Calculated properties

Formula, Space group, Case, Method, Result, measured
Ca2Hf5O12, P1, -, "r2SCAN with independent particles and HSE06's gap, at 589 nm", "birefringence at 589 nm, if that lies below the direct gap 0.045; refractive index at 589 nm, if that lies below the direct gap 2.01", -
F6K5MnNbO5Zr, "P-421m, tetragonal", -, r2SCAN+U+rVV10, shear modulus 36 GPa; Young's modulus 95 GPa, -
NiHf2S4, Cm, -, r²SCAN, energy of formation -1.55 eV/atom, -
Si6Ta2V, "C222, orthorhombic", -, revTPSS, density 7.84 g/cm³; states at Fermi level 0.42 per eV per atom, -
C2Cl2MoNb2, "R-3m, rhombohedral", -, "r2SCAN, from the optical spectrum", plasma energy of the free electrons 2.71 eV, -
GeHfPt, "Pnma, orthorhombic", -, r²SCAN, density 14.71 g/cm³; cohesive energy 6.27 eV/atom; states at Fermi level 0.05 per eV per atom, -
CuInP4, "F222, orthorhombic", -, HSE06 with spin-orbit coupling, computed band gap 1.02 eV, -
O3Sc2, "Pbcn, orthorhombic", -, r²SCAN, density 4.06 g/cm³; energy above competing phases 72 meV/atom; cohesive energy 7.09 eV/atom, "O3Sc2 (Ia-3): density = 3.864 g/cm³ (powder, given as specific gravity), cohesive energy = 7.07 eV per atom (heats of formation)"
HBr, Pnma, -, r2SCAN+D4, net moment 0.00 μB/atom, -
Be3C5Hf3, "R3m, rhombohedral", -, r²SCAN, density 8.91 g/cm³; energy above competing phases 349 meV/atom; cohesive energy 6.59 eV/atom; states at Fermi level 0.26 per eV per atom, -
TaTc2Ti, "Fm-3m, cubic", spin-orbit: if heavy, "Ziman's formula (on r2SCAN's electron-phonon coupling, with PBEsol's spin-orbit correction)", "rise of the phonon-limited resistivity with temperature at 300 K in r2SCAN, with any correction for spin-orbit coupling 0.384 % per K", -
As2MoTe2, "P3m1, trigonal", "carriers: holes, per-atom: 0.05", r²SCAN, superconducting temperature with 0.05 holes per atom in r2SCAN 0.0 K; superconducting temperature by anisotropic theory with 0.05 holes per atom in r2SCAN 0.0 K; electron-phonon coupling λ with 0.05 holes per atom in r2SCAN 0.12; logarithmic mean energy of the phonons that couple with 0.05 holes per atom in r2SCAN 9.9 meV, -
GaSn9, "I-4, tetragonal", -, "phonons alone in r2SCAN, at 300 K", mean free path of electrons at 300 K in r2SCAN 12.4 nm, -
GePbSnTe3, "Cm, monoclinic", -, r²SCAN, bulk modulus 29 GPa, -
Sr6Mg23Cd, Fm-3m, -, fully quasi-harmonic phonons in HSE06 (with r2SCAN's k-mesh correction), mean linear thermal expansion at 300 K in the full quasi-harmonic approximation by HSE06 23.0 10⁻⁶/K, -
RuSiV2, "P4122, tetragonal", -, r²SCAN, shear modulus 134 GPa; Young's modulus 340 GPa, -
CaAg2Si2, Pmma, (101) surface, r²SCAN, surface energy 0.91 J/m2, -
IrLaMgSr2, "P4/mmm, tetragonal", -, "r2SCAN, from the optical spectrum", plasma energy of the free electrons 3.28 eV, -
SrWON2, Pna21, -, r2SCANh, volume 13.0 Å³/atom, -
AsF2ORb, "P212121, orthorhombic", -, r²SCAN, bulk modulus 23 GPa, -
Ca2SnSiO4IBr, P-1, -, r2SCAN+rVV10, volume 19.5 Å³/atom, -
BiGeTe2, "R-3m, rhombohedral", -, "r2SCAN+rVV10, from the Fermi surface", mean plasma frequency 7.61 eV, -
rock salt TeY, "Fm-3m, cubic", -, "r2SCAN+rVV10, from the optical spectrum", plasma energy of the free electrons 5.89 eV, -
SrZn2N2, P-3m1, (10-11) surface, r²SCAN, surface energy 0.94 J/m2, -